[rev-vdW-DF2] CHNH2 adsorbed on N/Ti-terminated TiN(100): shortest C-N distance (adsorbate C, surface N) = 1.46 Å, shortest C-Ti distance (adsorbate C, surface Ti) = 2.17 Å, shortest N-Ti distance (adsorbate N, surface Ti) = 2.24 Å, r(C–H) within the adsorbate = 1.11 Å, r(C–N) within the adsorbate = 1.48 Å, max. N-H bond length (adsorbate) = 1.03 Å